First-principles data

In substituting for Al (site 2 of 2) in D022 TaAl3 (I4/mmm) (1 in 27) was studied in r2SCAN, where its N(E) within ~0.4 eV of E_F equals 0.167 states/eV per atom.